[r2SCAN+rVV10] K2SiC23N(PF6)F6 (P1, triclinic): ΔH_f = -1.25 eV atom⁻¹
[r2SCAN] Ga3AlO6 (R3, rhombohedral): ΔH_f = -2.37 eV atom⁻¹
[r2SCAN+rVV10] GeSb2S7 (P21, monoclinic): ΔH_f = -0.23 eV atom⁻¹
[r2SCAN+rVV10] In3Te4I (C2, monoclinic): ΔH_f = -0.42 eV atom⁻¹
[r2SCAN+U] Ni2MoO5 (P-1, triclinic): ΔH_f = -1.50 eV atom⁻¹
[r2SCAN+rVV10] ScNbF7 (P21, monoclinic): ΔH_f = -3.71 eV atom⁻¹
[r2SCAN] Bi3RhZrIr3O14 (C2/m, monoclinic): ΔH_f = -1.41 eV atom⁻¹
[r2SCAN+U] CeTm2O4 (C2/m): ΔH_f = -3.73 eV atom⁻¹
[r2SCAN] MgB2C6 (P21/c, monoclinic): ΔH_f = -0.07 eV atom⁻¹
[r2SCAN+rVV10] Mo2Te3 (P-1, triclinic): ΔH_f = -0.26 eV atom⁻¹
[r2SCAN+rVV10] Fe3TaSe5 (Pmm2, orthorhombic): ΔH_f = -0.48 eV atom⁻¹
[r2SCAN+rVV10] BiRuF7 (P21/c, monoclinic): ΔH_f = -2.24 eV atom⁻¹
[r2SCAN+rVV10] AsTeF (P4/nmm, tetragonal): ΔH_f = -0.81 eV atom⁻¹
[r2SCAN+U] Ni7O8 (Fm-3m): ΔH_f = -1.17 eV atom⁻¹
[r2SCAN] Pa3N4 (I-43d, cubic): ΔH_f = -1.60 eV atom⁻¹
[r2SCAN] Nb4Mn3Be6 (R-3m): ΔH_f = -0.12 eV atom⁻¹
[r2SCAN] HfMnGe (P-62m, hexagonal): ΔH_f = -0.63 eV atom⁻¹
[r2SCAN] Mg2BeSiBPN6 (P1): ΔH_f = -1.17 eV atom⁻¹
[r2SCAN] Ti2GeSi (Amm2, orthorhombic): ΔH_f = -0.69 eV atom⁻¹
[r2SCAN+rVV10] Hg4Po3Te (P3121, trigonal): ΔH_f = -0.07 eV atom⁻¹
[r2SCAN] Zn2Sc2O5 (Pnma, orthorhombic): ΔH_f = -2.81 eV atom⁻¹
[r2SCAN] SrPtSe2 (Immm, orthorhombic): ΔH_f = -1.17 eV atom⁻¹
[r2SCAN] Hf2TiO6 (P-1), no spin: ΔH_f = -3.63 eV atom⁻¹
[r2SCAN] Sr2AlSbO5 (Pna21, orthorhombic): ΔH_f = -2.72 eV atom⁻¹
[r2SCAN] Nb2Rh2B3 (Pc, monoclinic): ΔH_f = -0.65 eV atom⁻¹
[r2SCAN+U] MnV2O5 (C2/c, monoclinic): ΔH_f = -2.36 eV atom⁻¹
[r2SCAN+U] Lu2Cu2O7 (Fd-3m, cubic): ΔH_f = -1.94 eV atom⁻¹
[r2SCAN] ScTiIr2 (Fm-3m, cubic): ΔH_f = -0.95 eV atom⁻¹
[HSE06] Ni2FeSbO6 (R3): ΔH_f = -1.52 eV atom⁻¹
[r2SCAN] MgScTi3V3N8 (R-3m, rhombohedral): ΔH_f = -1.61 eV atom⁻¹
[r2SCAN] Ti4CN (P21/c, monoclinic): ΔH_f = -1.11 eV atom⁻¹
[r2SCAN] Ca2Mn3Ni3Al2B2 (P6mm, hexagonal): ΔH_f = -0.31 eV atom⁻¹